With DFT (LDA), we obtain for a 2D sheet of Sn₃S₄Se₂ (biaxially strained in plane by +3%) an E_vac − E_VBM of 6.64 eV.
Calculations on a sheet of TlF with HSEsol yield an E_vac − E_VBM of 6.52 eV.
Calculations on a 2D sheet of NbSe₂Cl₂ (-1% in-plane uniaxial strain perpendicular to the shortest lattice vector) with HSE12 yield an E_vac − E_VBM of 6.14 eV.
With AM05, we obtain for a 2D sheet of AgF (biaxially strained in plane by +1%) an E_vac − E_VBM of 5.88 eV.
With DFT-r2SCAN, we obtain for a sheet of Sb2S3 (-0.8% uniaxial strain along a shortest lattice vector) an E_vac − E_VBM of 5.66 eV.
With DFT-PBEsol, we obtain for a sheet of Sn2SeTe an E_vac − E_VBM of 4.11 eV.
With vdW-DF2, we obtain for a 2D sheet of ScGeBiTe₄ (biaxially strained in plane by +3%) (remark: doubtful) an E_vac − E_VBM of 6.20 eV.
With DFT (LDA), we obtain for a 2D sheet of InTe an E_vac − E_VBM of 5.66 eV.
Calculations on a 2D sheet of MgCl₂ (biaxially strained in plane by +1%) with WC yield an E_vac − E_VBM of 8.32 eV.
With DFT-PBEsol, we obtain for a 2D sheet of AgAs₂BiSe₆ (remark: doubtful) an E_vac − E_VBM of 5.65 eV.
With MS2, we obtain for a 2D sheet of TaReS₂Se₂ (remark: doubtful) an E_vac − E_VBM of 5.90 eV.
Calculations on a 2D sheet of PtO₂ with DFT-PBEsol yield an E_vac − E_VBM of 6.88 eV.
With DFT (LDA), we obtain for a 2D sheet of ordered PbS₀.₅Se₀.₅ (remark: doubtful) an E_vac − E_VBM of 4.45 eV.
Calculations on a sheet of GeSc2Se4 with DFT-r2SCAN (remark: doubtful) yield an E_vac − E_VBM of 5.21 eV.
Calculations on a 2D sheet of Sb₂SeS₂ (biaxially strained in plane by +3%) with LAK yield an E_vac − E_VBM of 5.65 eV.
With DFT-HSE06, we obtain for a 2D sheet of SnMoS₄ (biaxially strained in plane by +1.6%) an E_vac − E_VBM of 6.23 eV.
Calculations on a 2D sheet of ordered SnS₀.₅Se₀.₅ with HSE06@PBE yield an E_vac − E_VBM of 4.46 eV.
With DFT-r2SCAN, we obtain for a 2D sheet of USbAsO₆ (biaxially strained in plane by +1%) (remark: doubtful) an E_vac − E_VBM of 6.57 eV.
With DFT-r2SCAN, we obtain for a 2D sheet of Sn₂GeSe₆ (biaxially strained in plane by -1%) an E_vac − E_VBM of 6.07 eV.
Calculations on a 2D sheet of As₂Se₃ with rev-vdW-DF2 yield an E_vac − E_VBM of 5.25 eV.
Calculations on a 2D sheet of ordered PbSe₀.₅Te₀.₅ with DFT (LDA) yield an E_vac − E_VBM of 4.68 eV.
Calculations on a 2D sheet of ordered W₀.₅Mo₀.₅O₃ with DFT-PBEsol (remark: doubtful) yield an E_vac − E_VBM of 8.21 eV.
Calculations on a sheet of Hf3TiS8 (+1.5% biaxial strain in its plane) with DFT-r2SCAN yield an E_vac − E_VBM of 6.70 eV.
With DFT-r2SCAN, we obtain for a sheet of YI3 (on the lattice of NpI3) an E_vac − E_VBM of 6.06 eV.